C4H7N3Se2 (P2_1/c, No. 14) by rVV10 (remark: doubtful: the cells may differ in a second way, such as a distortion that only some of them made, so their differences needn't come from the stated change) => computed lowest direct bandgap 0.624 eV
Co1 Fe10 Pd1 (C2/m, No. 12), uniaxial strain ε = +1% along [010] by r2SCAN meta-GGA => maximum first-shell bond length around iron 3.007 Å, average strain perpendicular to the loading direction -0.376 %
Cu1 Mn1 Sb2 Y1 (I-4m2, No. 119) by HSE06 hybrid DFT (remark: not the ground state; doubtful: it includes the strain energy of another functional's geometry) => enthalpy of formation -0.4 eV per atom
Mo1 S8 W3 (Imm2, No. 44), uniaxial strain ε = -1.5% along [100] by rev-vdW-DF2 (remark: doubtful) => conduction-band effective mass 0.55 m_0